{"formula": "diamond (carbon)", "case": "boron-carbon pair (B(C)–C(i)), energetically preferred configuration in each charge state", "xc": "DFT-HSE06", "CTL (+1/0) referenced to the valence band edge, cell volume changed hydrostatically by -1.5% [eV]": 1.243, "CTL (+1/0) referenced to the valence band edge, cell volume changed hydrostatically by +1.5% [eV]": 1.203, "ε(+1/0) − E_VBM at -2% (001) biaxial strain, lowest-energy orientation [eV]": 1.100, "ε(+1/0) − E_VBM at +2% (001) biaxial strain, lowest-energy orientation [eV]": 0.844, "ε(+1/0) − E_VBM for the lowest-energy orientation under [110] uniaxial stress at -1% strain [eV]": 1.210, "ε(+1/0) − E_VBM for the lowest-energy orientation under [110] uniaxial stress at +1% strain [eV]": 1.017}
{"formula": "wurtzite AlN", "sg": "P63mc", "case": "S on N's site next to a vacancy of N, in its lowest form at each charge", "xc": "DFT-HSE06", "remark": "not checked against measurements", "CTL (+1/0) referenced to the valence band edge, cell volume changed hydrostatically by -1.5% [eV]": 4.064, "CTL (+1/0) referenced to the valence band edge, cell volume changed hydrostatically by +1.5% [eV]": 4.012, "ε(+1/0) − E_VBM at -2% biaxial (001) strain [eV]": 4.209, "ε(+1/0) − E_VBM at +2% biaxial (001) strain [eV]": 3.818, "ε(+1/0) − E_VBM for the lowest-energy orientation under [100] uniaxial stress at -1% strain [eV]": 4.065, "ε(+1/0) − E_VBM for the lowest-energy orientation under [100] uniaxial stress at +1% strain [eV]": 3.985}
{"formula": "ZB gallium arsenide", "case": "silicon-silicon pair (Si(As)–Si(As)), energetically preferred configuration in each charge state", "xc": "DFT-HSE06", "CTL (0/-1) referenced to the valence band edge, cell volume changed hydrostatically by -1.5% [eV]": 0.095, "CTL (0/-1) referenced to the valence band edge, cell volume changed hydrostatically by +1.5% [eV]": 0.091, "ε(0/-1) − E_VBM at -2% (001) biaxial strain, lowest-energy orientation [eV]": 0.102, "ε(0/-1) − E_VBM at +2% (001) biaxial strain, lowest-energy orientation [eV]": 0.010, "ε(0/-1) − E_VBM for the lowest-energy orientation under [110] uniaxial stress at -1% strain [eV]": 0.092, "ε(0/-1) − E_VBM for the lowest-energy orientation under [110] uniaxial stress at +1% strain [eV]": 0.077}
{"formula": "zinc-blende ZnSe", "sg": "F-43m", "case": "Ag on Zn's site, in its lowest form at each charge", "xc": "DFT-HSE06", "remark": "not checked against measurements", "CTL (0/-1) referenced to the valence band edge, cell volume changed hydrostatically by -1.5% [eV]": 0.388, "CTL (0/-1) referenced to the valence band edge, cell volume changed hydrostatically by +1.5% [eV]": 0.378, "ε(0/-1) − E_VBM at -2% (001) biaxial strain, lowest-energy orientation [eV]": 0.382, "ε(0/-1) − E_VBM at +2% (001) biaxial strain, lowest-energy orientation [eV]": 0.373, "ε(0/-1) − E_VBM for the lowest-energy orientation under [110] uniaxial stress at -1% strain [eV]": 0.374, "ε(0/-1) − E_VBM for the lowest-energy orientation under [110] uniaxial stress at +1% strain [eV]": 0.381}
{"formula": "corundum (aluminum oxide)", "case": "fluorine-germanium pair (F(O)–Ge(Al)), energetically preferred configuration in each charge state", "xc": "DFT-HSE06", "remark": "the pair may not be bound; its two charges lie on unlike sites or axes; not checked against measurements", "CTL (+2/0) referenced to the valence band edge, cell volume changed hydrostatically by -1.5% [eV]": 4.731, "CTL (+2/0) referenced to the valence band edge, cell volume changed hydrostatically by +1.5% [eV]": 4.561, "ε(+2/0) − E_VBM at -2% biaxial (001) strain [eV]": 4.821, "ε(+2/0) − E_VBM at +2% biaxial (001) strain [eV]": 4.251, "ε(+2/0) − E_VBM for the lowest-energy orientation under [100] uniaxial stress at -1% strain [eV]": 4.679, "ε(+2/0) − E_VBM for the lowest-energy orientation under [100] uniaxial stress at +1% strain [eV]": 4.584}
{"formula": "calcium fluoride (CaF2)", "sg": "Fm-3m, cubic", "case": "oxygen-vacancy pair (O(F)–V(F)), energetically preferred configuration in each charge state", "xc": "DFT-HSE06", "remark": "the supercell may bias an open shell's anisotropy; not checked against measurements", "CTL (+1/0) referenced to the valence band edge, cell volume changed hydrostatically by -1.5% [eV]": 3.704, "CTL (+1/0) referenced to the valence band edge, cell volume changed hydrostatically by +1.5% [eV]": 3.731, "ε(+1/0) − E_VBM at -2% (001) biaxial strain, lowest-energy orientation [eV]": 3.625, "ε(+1/0) − E_VBM at +2% (001) biaxial strain, lowest-energy orientation [eV]": 3.636, "ε(+1/0) − E_VBM for the lowest-energy orientation under [110] uniaxial stress at -1% strain [eV]": 3.713, "ε(+1/0) − E_VBM for the lowest-energy orientation under [110] uniaxial stress at +1% strain [eV]": 3.709}
{"formula": "HfO2", "sg": "Pca21", "case": "La on Hf's site next to N on O's site, in its lowest form at each charge", "xc": "DFT-HSE06", "remark": "the supercell may bias an open shell's anisotropy; not checked against measurements", "CTL (+2/+1) referenced to the valence band edge, cell volume changed hydrostatically by -1.5% [eV]": 1.830, "CTL (+2/+1) referenced to the valence band edge, cell volume changed hydrostatically by +1.5% [eV]": 1.827, "ε(+2/+1) − E_VBM at +2% biaxial (001) strain [eV]": 1.774, "Fermi level above EV at which the stable charge state changes between +2 and +1, at -1% strain under uniaxial stress along [100] [eV]": 1.817, "Fermi level above EV at which the stable charge state changes between +2 and +1, at +1% strain under uniaxial stress along [100] [eV]": 1.836}
{"formula": "zircon-type hafnium silicate", "case": "fluorine-nitrogen pair (F(O)–N(O)), energetically preferred configuration in each charge state", "xc": "DFT-HSE06", "remark": "the pair may not be bound; the supercell may bias an open shell's anisotropy; its two charges lie on unlike sites or axes; not checked against measurements", "CTL (+2/+1) referenced to the valence band edge, cell volume changed hydrostatically by -1.5% [eV]": 1.066, "CTL (+2/+1) referenced to the valence band edge, cell volume changed hydrostatically by +1.5% [eV]": 1.069, "ε(+2/+1) − E_VBM at -2% biaxial (001) strain [eV]": 1.215, "ε(+2/+1) − E_VBM at +2% biaxial (001) strain [eV]": 0.994, "ε(+2/+1) − E_VBM for the lowest-energy orientation under [100] uniaxial stress at -1% strain [eV]": 1.039, "ε(+2/+1) − E_VBM for the lowest-energy orientation under [100] uniaxial stress at +1% strain [eV]": 0.994}
{"formula": "low quartz (silica)", "case": "fluorine-germanium pair (F(O)–Ge(Si)), energetically preferred configuration in each charge state", "xc": "DFT-HSE06", "remark": "the supercell may bias an open shell's anisotropy; not checked against measurements", "CTL (+1/0) referenced to the valence band edge, cell volume changed hydrostatically by -1.5% [eV]": 4.053, "CTL (+1/0) referenced to the valence band edge, cell volume changed hydrostatically by +1.5% [eV]": 3.903, "ε(+1/0) − E_VBM at -2% biaxial (001) strain [eV]": 4.152, "ε(+1/0) − E_VBM at +2% biaxial (001) strain [eV]": 3.769, "ε(+1/0) − E_VBM for the lowest-energy orientation under [100] uniaxial stress at -1% strain [eV]": 4.016, "ε(+1/0) − E_VBM for the lowest-energy orientation under [100] uniaxial stress at +1% strain [eV]": 3.914}
{"formula": "c-silicon", "case": "selenium–vacancy pair (Se(Si)–V(Si)), energetically preferred configuration in each charge state", "xc": "DFT-HSE06", "remark": "the spin is unsure", "CTL (0/-1) referenced to the valence band edge, cell volume changed hydrostatically by -1.5% [eV]": 0.986, "CTL (0/-1) referenced to the valence band edge, cell volume changed hydrostatically by +1.5% [eV]": 1.077, "ε(0/-1) − E_VBM at -2% (001) biaxial strain, lowest-energy orientation [eV]": 0.759, "ε(0/-1) − E_VBM for the lowest-energy orientation under [110] uniaxial stress at -1% strain [eV]": 0.883, "ε(0/-1) − E_VBM for the lowest-energy orientation under [110] uniaxial stress at +1% strain [eV]": 1.005}
{"formula": "zinc-blende aluminum arsenide", "sg": "F-43m, cubic", "case": "tellurium-vacancy pair (Te(As)–V(Al)), energetically preferred configuration in each charge state", "xc": "DFT-HSE06", "remark": "the spin is unsure; not checked against measurements", "CTL (0/-1) referenced to the valence band edge, cell volume changed hydrostatically by -1.5% [eV]": 0.720, "CTL (0/-1) referenced to the valence band edge, cell volume changed hydrostatically by +1.5% [eV]": 0.763, "ε(0/-1) − E_VBM at +2% (001) biaxial strain, lowest-energy orientation [eV]": 0.672, "ε(0/-1) − E_VBM for the lowest-energy orientation under [110] uniaxial stress at -1% strain [eV]": 0.670, "ε(0/-1) − E_VBM for the lowest-energy orientation under [110] uniaxial stress at +1% strain [eV]": 0.720}
{"formula": "germanium-I", "case": "gallium–vacancy pair (Ga(Ge)–V(Ge)), energetically preferred configuration in each charge state", "xc": "DFT-HSE06", "remark": "the spin is unsure", "CTL (-1/-2) referenced to the valence band edge, cell volume changed hydrostatically by -1.5% [eV]": 0.428, "CTL (-1/-2) referenced to the valence band edge, cell volume changed hydrostatically by +1.5% [eV]": 0.444, "ε(-1/-2) − E_VBM at +2% (001) biaxial strain, lowest-energy orientation [eV]": 0.206, "ε(-1/-2) − E_VBM for the lowest-energy orientation under [110] uniaxial stress at -1% strain [eV]": 0.352, "ε(-1/-2) − E_VBM for the lowest-energy orientation under [110] uniaxial stress at +1% strain [eV]": 0.346}